Simulation summary

With r2SCAN, we obtain for a sheet of CoCl2 a theoretical energy gap of 1.54 eV.
Calculations on HfTaTiN<sub>3</sub> (space group Imm2) with PBEsol yield a theoretical energy gap of 0.00 eV.
With PBE, we obtain for Ti4Co7Ge6 (space group Im-3m) (at 8 GPa) a theoretical energy gap of 0.00 eV.
Calculations on Pb2HfSnO6 (space group P4/mmm) with PBE yield a theoretical energy gap of 2.30 eV.
Calculations on Pb4SSe2Te (space group R3m) (-1% biaxial strain in the (0001) plane) with LDA yield a theoretical energy gap of 0.28 eV.
Experimentally, CsCl (Pm-3m) has a band gap of 8.3 eV. Calculations on rock-salt CsCl (space group Fm-3m) with PBE yield a theoretical energy gap of 4.84 eV.
Calculations on CuAu-ordered AlGaN<sub>2</sub> with TASK yield a theoretical energy gap of 3.94 eV.
Calculations on InB<sub>2</sub>N<sub>3</sub> (space group P3m1) with HSEsol yield a theoretical energy gap of 0.63 eV.
Calculations on InSc<sub>5</sub>N<sub>6</sub> (space group Cm) with r2SCAN yield a theoretical energy gap of 1.51 eV.
With PBE, we obtain for Sr2ZrRuO6 (space group C2/m) (-0.75% uniaxial strain along [100]) a theoretical energy gap of 0.00 eV.
With rev-vdW-DF2, we obtain for Ti<sub>2</sub>Mo<sub>2</sub>SeTe<sub>7</sub> (space group P3m1) (-2.4% isotropic strain within the (0001) plane) a theoretical energy gap of 0.00 eV.
Calculations on Y<sub>2</sub>LuScO<sub>6</sub> (space group R3) (R3 ordered phase, 23% dissimilar pairs) with HSEsol yield a theoretical energy gap of 6.04 eV.
Calculations on cubic CsCaCl<sub>3</sub> (+1.5% isotropic strain within the (110) plane) with HSEsol yield a theoretical energy gap of 6.41 eV.
Measurements on HfO2 (phase not stated) find a band gap of 5.8 eV (approximate value). With HSE06@PBE, we obtain for tetragonal HfO<sub>2</sub> a theoretical energy gap of 6.40 eV.
With PBEsol, we obtain for Ti<sub>2</sub>N (space group P4<sub>2</sub>/mnm) (cell parameters taken from Zr<sub>2</sub>N) a theoretical energy gap of 0.00 eV.
Calculations on matlockite-type SrFBr (space group P4/nmm) with GW (G₀W₀@PBE) yield a theoretical energy gap of 7.42 eV.
Calculations on GaVS4 (space group Cmmm) (at 10 GPa) with RPBE yield a theoretical energy gap of 0.00 eV.
With HSE06, we obtain for Rb<sub>5</sub>CuSe<sub>3</sub> (space group P-62m) (+1% isotropic strain within the (11-20) plane) a theoretical energy gap of 1.27 eV.
Measurements on unstrained GaAs (phase not stated) find a band gap of 1.43 eV (near room temperature). With mBJ, we obtain for wurtzite GaAs (space group P6<sub>3</sub>mc) (+2% isotropic strain within the (10-10) plane) a theoretical energy gap of 1.17 eV.
Calculations on Ga<sub>2</sub>AlBN<sub>4</sub> (space group Pm) with HSE06@PBE yield a theoretical energy gap of 4.03 eV.
Calculations on PbBeS<sub>2</sub> (space group P3m1) with HSE06@PBE yield a theoretical energy gap of 1.26 eV.
Calculations on AlSn (space group R-3m) with PBE+D3(BJ) yield a theoretical energy gap of 0.00 eV.
Calculations on Rb<sub>2</sub>CuInF<sub>6</sub> (space group Fm-3m) with PBEsol yield a theoretical energy gap of 0.00 eV.
With r2SCAN+rVV10, we obtain for Ba<sub>3</sub>ZrTi<sub>2</sub>O<sub>9</sub> (space group Pmm2) (+1.12% [100]/[010] shear strain) (remark: doubtful: the cell may not be fully relaxed) a theoretical energy gap of 2.54 eV.